First-principles data

Hf2TiSe3Te3, isolated sheet, ε_biax = +0.5% in plane by DFT-PBE → mean distance to the nearest neighbour 2.700 Å, height between the outermost atoms 3.525 Å, shortest distance from Se to its first shell of neighbours 2.585 Å, longest distance from Se to its first shell of neighbours 2.695 Å
VSSe, isolated sheet by DFT-PBE → mean distance to the nearest neighbour 2.402 Å, height between the outermost atoms 3.251 Å, lattice constant a 3.262 Å, lattice constant b 5.670 Å, mean distance from the V site to its 6 nearest neighbours 2.426 Å
ordered Mg0.5Zn0.5O (P-4m2), +5.4% shear, axes [100] and [001] by DFT (LDA) → mean distance to the nearest neighbour 1.946 Å, shortest distance from O to its first shell of neighbours 1.940 Å, longest distance from O to its first shell of neighbours 1.962 Å
ordered Ta0.5Nb0.5Co2 (P-6m2), (0001)-plane biaxial strain: +1.6%, cell clamped out of plane by DFT-PBE → mean distance to the nearest neighbour 2.519 Å, shortest distance from Ta to its first shell of neighbours 2.778 Å, longest distance from Ta to its first shell of neighbours 2.960 Å
alpha-CsSnI3, +1.6% strain along the [001] axis, no transverse cell relaxation by DFT-r2SCAN → mean distance to the nearest neighbour 3.390 Å, shortest distance from I to its first shell of neighbours 3.121 Å, longest distance from I to its first shell of neighbours 3.171 Å
K2PbAs2 (Ibam), on the lattice of K2GeAs2 by DFT-PBE → mean distance to the nearest neighbour 2.931 Å, mean distance from the Pb site to its 4 nearest neighbours 2.713 Å
Ta2NbVO10 (Pm), +1.5% strain along the [001] axis, no transverse cell relaxation by DFT-PBE → mean distance to the nearest neighbour 1.849 Å, shortest distance from Ta to its first shell of neighbours 1.862 Å, longest distance from Ta to its first shell of neighbours 2.296 Å
Ga4Al2P5As (Cm), +2% biaxial strain in the (001) plane, other dimensions held by DFT-PBEsol → mean distance to the nearest neighbour 2.389 Å, shortest distance from Al to its first shell of neighbours 2.381 Å, longest distance from Al to its first shell of neighbours 2.456 Å
rutile (TiO2), +1.8% shear, axes [110] and [001] by DFT-PBEsol → mean distance to the nearest neighbour 1.943 Å, shortest distance from Ti to its first shell of neighbours 1.939 Å, longest distance from Ti to its first shell of neighbours 1.979 Å
Ti6AlSiC4 (P-6m2), (0001)-plane biaxial strain: +3%, cell clamped out of plane by DFT-r2SCAN → mean distance to the nearest neighbour 2.254 Å, shortest distance from Si to its first shell of neighbours 2.743 Å, longest distance from Si to its first shell of neighbours 2.743 Å
Zr4AlN3 (P63/mmc), using the Ti4AlN3 cell parameters by DFT-PBE → mean distance to the nearest neighbour 2.205 Å, mean distance from the Zr site to its first shell of neighbours 2.145 Å
KSrHfBiO6 (F-43m), using the KSrTiBiO6 cell parameters by DFT-PBE → mean distance to the nearest neighbour 2.201 Å, mean distance from the Hf site to its 6 nearest neighbours 2.025 Å
ordered Hf0.5Zr0.5GeO4 (C2/m), +1.5% strain along the [010] axis, no transverse cell relaxation by DFT-PBE → mean distance to the nearest neighbour 1.972 Å, shortest distance from Hf to its first shell of neighbours 2.068 Å, longest distance from Hf to its first shell of neighbours 2.116 Å
CrTiHfN3 (P3m1), +2.4% strain along the [0001] axis, no transverse cell relaxation by DFT-PBEsol → mean distance to the nearest neighbour 2.125 Å, shortest distance from Cr to its first shell of neighbours 2.062 Å, longest distance from Cr to its first shell of neighbours 2.123 Å
YBiAl2O6 (R32), using the LaBiAl2O6 cell parameters by DFT-PBE → mean distance to the nearest neighbour 2.021 Å, mean distance from the Y site to its 12 nearest neighbours 2.710 Å
ordered NiGe0.25Si0.75 (Pm), +3.6% shear, axes [001] and [100] by DFT-PBEsol → mean distance to the nearest neighbour 2.280 Å, shortest distance from Ni to its first shell of neighbours 2.240 Å, longest distance from Ni to its first shell of neighbours 2.745 Å
InHF2 (P4/mmm), (001)-plane biaxial strain: +3%, cell clamped out of plane by DFT-PBE → mean distance to the nearest neighbour 2.023 Å, shortest distance from F to its first shell of neighbours 2.191 Å, longest distance from F to its first shell of neighbours 2.191 Å
Lu2YAlO6 (I4/m), using the Lu2ScAlO6 cell parameters by DFT-PBEsol → mean distance to the nearest neighbour 1.934 Å, mean distance from the Y site to its 6 nearest neighbours 2.099 Å
MnPdPtNi (Pmmm), on the lattice of MnCoPtNi by DFT-PBE → mean distance to the nearest neighbour 2.609 Å, mean distance from the Pd site to its 12 nearest neighbours 2.616 Å
ordered Ga0.5Al0.5P (R3m), +2.4% shear, axes [0001] and [1-100] by DFT-PBEsol → mean distance to the nearest neighbour 2.293 Å, shortest distance from Al to its first shell of neighbours 2.373 Å, longest distance from Al to its first shell of neighbours 2.508 Å
ordered Sn0.5Ge0.5S0.5Se0.5 (Pm), (001)-plane biaxial strain: +3%, cell clamped out of plane by r2SCAN+rVV10 → mean distance to the nearest neighbour 2.557 Å, shortest distance from S to its first shell of neighbours 2.425 Å, longest distance from S to its first shell of neighbours 2.657 Å
Pb3S2Se (I4/mmm), (001)-plane biaxial strain: +2.4%, cell clamped out of plane by DFT-PBE → mean distance to the nearest neighbour 3.001 Å, shortest distance from Se to its first shell of neighbours 3.104 Å, longest distance from Se to its first shell of neighbours 3.114 Å
VS2, isolated sheet, +1.5% uniaxial strain along the shortest lattice vector, other dimensions fixed by DFT-PBEsol → mean distance to the nearest neighbour 2.340 Å, height between the outermost atoms 2.960 Å, shortest distance from V to its first shell of neighbours 2.340 Å, longest distance from V to its first shell of neighbours 2.349 Å
Mn2SeTe (C222), +2% uniaxial strain along [001], other dimensions held by DFT-PBEsol → mean distance to the nearest neighbour 2.529 Å, shortest distance from Te to its first shell of neighbours 2.664 Å, longest distance from Te to its first shell of neighbours 2.664 Å